Simulation summary

According to DFT-r2SCAN, the neutral O vacancy (VO) in tetragonal zirconium oxysulfide (24-atom supercell) has a mean outward shift of the defect site's first shell of neighbours of 0.026 Å and a largest shift of a host atom of 0.057 Å.

According to DFT-PBEsol, Pb3CdSeTe3 (Cm) has a volume of 30.5 Å³ per atom.

According to DFT-PBEsol, Na2ThAg2Se4 (C2/m) has a mean electron mass of 0.26 electron masses.

According to DFT-PBEsol, a (010) slab of NiCuAl (Cmcm) (11.7 Å thick layer) has a work function of 4.72 eV.